{"formula": "gaseous WBr4", "xc": "ωB97M-V//ωB97X-D3(BJ)", "remark": "the singlet is spin-contaminated, so the true gap may be twice this; strong spin-orbit coupling is left out", "energy of the singlet relative to the triplet [kJ/mol]": 30.9}
{"formula": "gaseous Fe(CO)4", "xc": "ωB97M(2)//PBE0-D3(BJ)", "remark": "a ground state's spin is unsure", "energy of the singlet relative to the triplet [kJ/mol]": -34.8}
{"formula": "gaseous Ru(SiH3)Cl3", "xc": "PBE0-D3(BJ)//ωB97X-D3(BJ)", "remark": "a species has a lower, rearranged form", "energy of the singlet relative to the triplet [kJ/mol]": 10.0}
{"formula": "gaseous MoHBr3", "xc": "r2SCAN-D4//ωB97X-D3(BJ)", "remark": "the singlet is spin-contaminated, so the true gap may be twice this", "energy of the singlet relative to the triplet [kJ/mol]": 42.3}
{"formula": "gaseous Rh(MeCp)", "xc": "r2SCAN-D4//ωB97X-D3(BJ)", "remark": "the singlet is spin-contaminated, so the true gap may be twice this", "energy of the singlet relative to the triplet [kJ/mol]": 23.5}
{"formula": "gaseous WH2(SiH3)Cp", "xc": "r2SCAN-D4//ωB97X-D3(BJ)", "remark": "a ground state's spin is unsure; strong spin-orbit coupling is left out", "energy of the singlet relative to the triplet [kJ/mol]": 11.0}
{"formula": "gaseous Co(acac)(CO)2", "case": "acac: acetylacetonato", "xc": "PBE0-D3(BJ)", "remark": "a ground state's spin is unsure", "energy of the singlet relative to the triplet [kJ/mol]": 5.9}
{"formula": "gaseous W(HCOO)(OH)Cl2", "xc": "r2SCAN-D4//ωB97X-D3(BJ)", "remark": "the singlet is spin-contaminated, so the true gap may be twice this; strong spin-orbit coupling is left out", "energy of the singlet relative to the triplet [kJ/mol]": 36.4}
{"formula": "gaseous RhF5", "xc": "ωB97M-V//ωB97X-D3(BJ)", "remark": "the singlet is spin-contaminated, so the true gap may be twice this", "energy of the singlet relative to the triplet [kJ/mol]": 26.6}
{"formula": "gaseous IrI3", "xc": "ωB97M(2)//PBE0-D3(BJ)", "remark": "a ground state's spin is unsure", "energy of the singlet relative to the triplet [kJ/mol]": -6.5, "energy of the quintet relative to the triplet [kJ/mol]": 30.3}
{"formula": "gaseous Ru(hfac)2", "case": "hfac: hexafluoroacetylacetonato", "xc": "r2SCAN-D4//PBE0-D3(BJ)", "energy of the singlet relative to the triplet [kJ/mol]": 56.2}
{"formula": "gaseous Ni(HCOO)Cl", "xc": "PW6B95-D3(BJ)//ωB97X-D3(BJ)", "remark": "the singlet is spin-contaminated, so the true gap may be twice this", "energy of the singlet relative to the triplet [kJ/mol]": 37.4}
{"formula": "gaseous IrO(acac)", "case": "acac: acetylacetonate", "xc": "PW6B95-D3(BJ)//ωB97X-D3(BJ)", "remark": "the singlet is spin-contaminated, so the true gap may be twice this; strong spin-orbit coupling is left out", "energy of the singlet relative to the triplet [kJ/mol]": 3.5}
{"formula": "gaseous Rh(SiH2Cl)Cl2", "xc": "ωB97M-V//ωB97X-D3(BJ)", "energy of the singlet relative to the triplet [kJ/mol]": 5.0}
{"formula": "gaseous Mo(NH2NH)Cl3", "xc": "r2SCAN-D4//ωB97X-D3(BJ)", "remark": "the singlet is spin-contaminated, so the true gap may be twice this", "energy of the singlet relative to the triplet [kJ/mol]": 39.4}
{"formula": "gaseous WH3Cp", "xc": "ωB97M-V//ωB97X-D3(BJ)", "remark": "a ground state's spin is unsure; strong spin-orbit coupling is left out", "energy of the singlet relative to the triplet [kJ/mol]": 0.4}